molybdenum phosphide (P$\bar{6}$m2, #187), Fe in solid solution, element-rich limits at μ$_{i}$ = μ$_{i}$(pure element) or where a vacancy formation energy reaches zero, other compounds neglected by PBEsol on r2SCAN geometries (remark: not checked against measurements) -> Mo-rich equilibrium activation enthalpy of interstitial diffusion, with its most stable site as the zero of energy 3.49 eV, P-rich equilibrium activation enthalpy of interstitial diffusion, with its most stable site as the zero of energy 5.02 eV
bcc tungsten, diffusion of tungsten-site niobium via tungsten vacancies, path: the lowest for long-range travel by r²SCAN (remark: the same calculation in PBEsol missed its lab check) -> lowest eigenvalue of the saddle-point elastic dipole tensor relative to the orientation-averaged ground state (positive for lattice expansion) -4.8 eV, middle eigenvalue of ΔP = P$_{saddle}$ − ⟨P$_{ground}$ state⟩, with ⟨ ⟩ the average over orientations (positive for lattice expansion) 4.4 eV, largest principal value of the saddle-point elastic dipole tensor relative to the orientationally averaged ground-state dipole tensor (positive for lattice expansion) 5.1 eV
clean α-Al$_{2}$O$_{3}$(1$\bar{1}$02) surface, ordered monolayer of the phosphonic acid C8H19O3P (R-PO(OH)2 → RPO3H* + H*, R = octyl, H* on a surface anion), 2-molecule cell, 2.74 molecules/nm² by optB88-vdW on rev-vdW-DF2 geometries (remark: this kind of calculation missed its lab check; such changes were mostly too negative; protons moved, so the layer isn't quite the equation's product) -> work function shift relative to the uncoated surface, from the vacuum potential step in the absence of band bending -0.26 eV
the aqueous cleavage of the Zr-O bond of Zr(OH)3-OZr(OH)3 (a cluster model of ZrO2) by acetic acid, 3 further explicit waters, etchant at 1 mol/L, an alternative to the lowest path found, a path on which the metal first binds the new group by r2SCAN-D4/SMD//B3LYP-D4 (remark: this method missed its lab check; the metal has fewer neighbors than in many solids, so may react far more easily than its film; the metal may hold too few waters; ωB97M-V's barriers on metals are below measured ones; forms with a further bridge, which can be much lower, were left out) -> Gibbs free energy barrier at 25 °C (largest rise from the reactants or any preceding minimum) 43.1 kJ mol⁻¹
monoclinic hafnia (P2$_{1}$/c, #14), barium–fluorine defect pair ($\mathrm{Ba_{Hf}}$–$\mathrm{F_{i}}$), charge 0, spin 1/2, about C1 symmetry, nucleus: F with 3 Hf at 2.17 to 2.66 Å, 2 O at 2.27 to 2.37 Å and 1 Ba at 2.40 Å, part of the defect, 3.02 Å from the atom with the most spin by PBEsol on HSE06 geometries (remark: a lower, rearranged state exists) -> atomic spin population (Voronoi partitioning) 0.001 electrons
cubic BN (F-43m) with O at 3.12% of the N positions and a dopant density of 2.7 × 10²¹ /cm³, without spin-orbit coupling, periodic arrangement of neutral dopant atoms, undoped bulk r2SCAN cell dimensions by HSE06 on r2SCAN geometries (remark: not checked against measurements) -> Fermi energy measured from the bottom of the conduction band for rigid filling of the undoped host bands with as many electrons 0.762 eV, Fermi-level DOS of the undoped crystal in the rigid-band approximation (RBA) at the same electron density n 5.7e+21 per eV per cm³
clean m-ZrO$_{2}$($\bar{1}$11), surface O atom (bonded to 2 Zr, and to Ti of the adsorbate; 0.1 Å above the adsorbate-free surface's top heavy atom) beside intact adsorbed TiCl4, 0.75 nm⁻² coverage by r2SCAN on r2SCAN+rVV10 geometries -> Bader charge on O in the ground state -1.15 e, O Bader charge (core-hole state, incl. hole charge) -0.74 e
intergranular diffusion of Re along the Σ9 (114)[1$\bar{1}$0] symmetric tilt boundary in bcc Mo by r²SCAN (remark: this method missed its lab check) -> segregation energy from the energetically most favorable site in bulk molybdenum (negative if exothermic) -0.56 eV
amorphous In-Ga-Zn oxide (In:Ga:Zn = 2:3:1), In atom (neighbours O at 2.13, 2.14, 2.15, 2.19, 2.25 and 2.41 Å; nearest metal Ga at 3.15 Å; 2.79 Å from the defect) at interstitial H (charge +1; as a hydroxyl; nearest metals Ga at 2.5 Å, In at 2.6 Å, Zn at 2.7 Å, In at 2.8 Å and Ga at 2.8 Å) by r²SCAN (remark: such values missed their lab check, which had only other elements; a learned potential made the glass) -> C_Q(¹¹⁵In) -121 MHz, quadrupolar asymmetry parameter η$_{Q}$ 0.83
amorphous indium-zinc oxide (1:5 In:Zn), Zn atom (bonded to 4 O at 1.88 to 2.17 Å) (the lower in coupling of 2 such), quenched sample no. 4, free of defects by r²SCAN (remark: such values missed their lab check; a learned potential made the glass) -> C_Q(⁶⁷Zn) -37.1 MHz, quadrupolar asymmetry parameter η$_{Q}$ 0.86
3C-silicon carbide, platinum-on-silicon substitution (PtSi), net spin moment: 1 μB for charge +1, 2 μB for charge 0 by HISS (remark: the spin is unsure; this method missed its lab check) -> (0/+1) CTL above the VBM 1.40 eV, (0/+1) CTL below the CBM 1.35 eV
gaseous ZrCl4(SMe2), name: tetrachloro(dimethyl sulfide)zirconium by G0W0@ωB97X-D3(BJ)//ωB97X-D3(BJ) (remark: not checked against measurements) -> BE of occupied level 7 (levels counted from the highest, degeneracies grouped) 13.2 eV, BE of occupied level 8 (levels counted from the highest, degeneracies grouped) 13.5 eV, BE of occupied level 9 (levels counted from the highest, degeneracies grouped) 13.9 eV, BE of occupied level 10 (levels counted from the highest, degeneracies grouped) 15.3 eV, BE of occupied level 11 (levels counted from the highest, degeneracies grouped) 15.7 eV, BE of occupied level 12 (levels counted from the highest, degeneracies grouped) 16.3 eV